* Ir2Si-terminated MnP-type IrSi(101) / 7.3 O atoms per nm² / Ir2Si-terminated MnP-type IrSi(101) junction, bottom-to-top order, close-packed directions parallel, both leads aligned: DFT-r2SCAN (remark: an idealized interface; a lower structure may exist) net Bader charge per area of the O -12.5 e/nm²